Computed values

The P_Si defect in 4H-CSi (P6_3mc) (4H polytype, quasicubic silicon site, +1 charge state, defect density 1 × 10²⁰ cm⁻³, without phonon-electron scattering, orientational average) was studied in HSE06 (partly with r²SCAN force constants) + T-matrix and Boltzmann transport (remark: the same calculation in r2SCAN missed its lab check on dopants that give free carriers; the defect's scattering is probably a little low), where its κL (300 K, boundary MFP 20 nm) equals 32.4 W m-1 K-1, its κL (300 K, boundary MFP 100 nm) equals 94.5 W m-1 K-1 and its κL (300 K, boundary MFP 1000 nm) equals 239 W m-1 K-1.